DFT results

Si2N2O [Cmc21], Al on Si's site next to P on Si's site, charge -1, spin 1/2, about C1 symmetry, nucleus: O with 1 P at 1.61 Å and 1 Al at 1.78 Å, 1.61 Å from the atom with the most spin
functional: PBEsol on HSE06 geometries
remark: this charge is never the stable one
Fermi contact hyperfine coupling a_iso of ¹⁷O: -75.2 MHz
axial component of the ¹⁷O hyperfine tensor, (A∥ − A_iso)/2: -30.4 MHz
¹⁷O nuclear quadrupole coupling e²Qq/h: -4.51 MHz
atomic spin population (Voronoi partitioning): 0.183 electrons

baddeleyite (O2Zr), lanthanum-fluorine pair (La_{Zr}–F_{O}), charge +1, spin 1/2, on the O site with 3 Zr at a mean 2.09 Å, about C1 symmetry, nucleus: O with 3 Zr at 2.15 to 2.25 Å and 1 La at 2.40 Å, 4.48 Å from the atom with the most spin
functional: PBEsol on HSE06 geometries
remark: a lower, rearranged state exists
Fermi contact hyperfine coupling a_iso of ¹⁷O: -2.91 MHz
axial component of the ¹⁷O hyperfine tensor, (A∥ − A_iso)/2: -3.99 MHz
¹⁷O nuclear quadrupole coupling e²Qq/h: 0.72 MHz
atomic spin population (Voronoi partitioning): 0.025 electrons

HfZrO4 [Pc], La on Hf's site next to interstitial H, polar orthorhombic phase, Hf and Zr in alternate (001) planes, charge +1, spin 1/2, about C1 symmetry, nucleus: O with 1 O at 2.07 Å, 1 Hf at 2.09 Å, 1 Zr at 2.11 Å and 1 La at 2.31 Å, with the most spin
functional: HSE06
remark: a lower, rearranged state exists
Fermi contact hyperfine coupling a_iso of ¹⁷O: -60.3 MHz
axial component of the ¹⁷O hyperfine tensor, (A∥ − A_iso)/2: -85.5 MHz
¹⁷O nuclear quadrupole coupling e²Qq/h: -8.83 MHz
η_Q: 0.38
atomic spin population (Voronoi partitioning): 0.518 electrons
atomic s spin population ρ_s (PAW sphere): 0.011 electrons

rutile O2Sn [P42/mnm], antimony-nitrogen pair (Sb_{Sn}–N_{O}), charge +1, spin 1/2, about Cs symmetry, nucleus: O with 1 Sb at 2.00 Å and 2 Sn at 2.12 Å, 2.85 Å from the atom with the most spin, mean of 2 alike
functional: r²SCAN on HSE06 geometries
remark: in a test radical the isotropic part was over 25% off the all-electron value
Fermi contact hyperfine coupling a_iso of ¹⁷O: -3.69 MHz
axial component of the ¹⁷O hyperfine tensor, (A∥ − A_iso)/2: -3.93 MHz